{"formula": "MnCo4Zn2", "sg": "Cmmm", "xc": "r²SCAN", "bulk resistivity times mean free path along the axis where the product is largest [×10⁻¹⁶ Ω m²]": 13.3, "spin polarization of the current [%]": 74}
{"formula": "PtSn5", "sg": "I4/mcm", "xc": "r²SCAN", "bulk resistivity times mean free path along the axis where the product is largest [×10⁻¹⁶ Ω m²]": 17.2}